Simulation summary

1. hexagonal Ga$_4$Nb$_5$ (space group P6$_3$/mcm, No. 193): rev-vdW-DF2 DOS within ~0.4 eV of E$_F$ 0.492 states/eV per atom
2. orthorhombic GaAlMo$_4$W$_2$ (space group Pmmm, No. 47): GGA-PBEsol DOS within ~0.4 eV of E$_F$ 0.416 states/eV per atom, VRH shear modulus G 135.3 GPa, Hill Young's modulus E$_H$ 344.6 GPa, ω$_{max}$(Γ) of the simulation cell 355.9 1/cm, energy relative to the composition-weighted average of WMo$_2$Al and WMo$_2$Ga in their P42/mmc forms -0.715 meV atom⁻¹, Poisson's ratio (Hill) 0.274
3. tetragonal Nb$_4$Ba$_3$KO$_{12}$ (space group P4/mmm, No. 123), neutral V$_{\mathrm{Nb}}$ center, 40 atoms per supercell: HSE06 DOS within ~0.4 eV of E$_F$ 0.092 states/eV per atom
4. hexagonal SnNb$_3$S$_6$ (space group P6$_3$22, No. 182), substitutional vanadium on the niobium site (site 2 of 2), substituted fraction x = 1/12: HSE06 DOS within ~0.4 eV of E$_F$ 0.260 states/eV per atom